DFT results

HSE06 gives a pair made of Zn at the Al position and an Al monovacancy in AlN (charge -1, spin 3/2, about Cs symmetry, nucleus: N with 3 Al at 1.86 to 1.89 Å, 3.49 Å from the atom with the most spin, mean of 2 alike) a nitrogen-14 hyperfine interaction tensor eigenvalue closest to zero of -1.55 MHz, a ¹⁴N HFC principal value A<sub>ii</sub> (second largest in magnitude) of -1.58 MHz, a largest-magnitude principal component of the nitrogen-14 hyperfine interaction of 33.2 MHz and a core-polarization correction to the ¹⁴N Fermi-contact hyperfine coupling of -11.5 MHz.